{"compound": "RbCuCdS2", "space_group": "Cmme, #67", "method": "r2SCAN + spin-orbit coupling", "VB spin splitting [meV]": 0.00, "valence-band spin-splitting coefficient α [eV Å]": 0.00, "CB spin splitting [meV]": 0.00, "linear spin-splitting coefficient of the conduction band [eV Å]": 0.00}
{"compound": "CrH2C4PO4", "space_group": "Cmce, #64", "method": "r2SCAN + spin-orbit coupling", "VB spin splitting [meV]": 0.00, "valence-band spin-splitting coefficient α [eV Å]": 0.00, "CB spin splitting [meV]": 0.00, "linear spin-splitting coefficient of the conduction band [eV Å]": 0.00}
{"compound": "ZnS", "space_group": "P3m1", "method": "r2SCAN + spin-orbit coupling", "VB spin splitting [meV]": 0.00, "CB spin splitting [meV]": 0.00}
{"compound": "K2MgI2Br2", "space_group": "C2/m, #12", "method": "r2SCAN + spin-orbit coupling", "VB spin splitting [meV]": 0.00, "valence-band spin-splitting coefficient α [eV Å]": 0.00, "CB spin splitting [meV]": 0.00, "linear spin-splitting coefficient of the conduction band [eV Å]": 0.00}
{"compound": "Na4ZnP2", "space_group": "R-3m, #166", "method": "r2SCAN + spin-orbit coupling", "VB spin splitting [meV]": 0.00, "valence-band spin-splitting coefficient α [eV Å]": 0.00, "CB spin splitting [meV]": 0.00, "linear spin-splitting coefficient of the conduction band [eV Å]": 0.00}
{"compound": "Cs4La3YS8", "space_group": "R-3m, #166", "method": "r2SCAN + spin-orbit coupling", "VB spin splitting [meV]": 0.00, "valence-band spin-splitting coefficient α [eV Å]": 0.00, "CB spin splitting [meV]": 0.00, "linear spin-splitting coefficient of the conduction band [eV Å]": 0.00}
{"compound": "Rb4LaAc3S8", "space_group": "R-3m, #166", "method": "r2SCAN + spin-orbit coupling", "VB spin splitting [meV]": 0.00, "valence-band spin-splitting coefficient α [eV Å]": 0.00, "CB spin splitting [meV]": 0.00, "linear spin-splitting coefficient of the conduction band [eV Å]": 0.00}
{"compound": "pentahydrite (MgSO4·5H2O)", "method": "r2SCAN + spin-orbit coupling", "VB spin splitting [meV]": 0.00, "valence-band spin-splitting coefficient α [eV Å]": 0.00, "CB spin splitting [meV]": 0.00, "linear spin-splitting coefficient of the conduction band [eV Å]": 0.00}